With r²SCAN, we obtain for Rh6CuNiAl4 (I4/mmm) (-2.25% biaxial strain in the (100) plane, other dimensions held) a mean nearest-neighbour distance of 2.492 Å, a shortest bond length from Cu to its first coordination sphere of 2.509 Å and a longest Cu–X distance (X = first-shell neighbor) of 2.935 Å.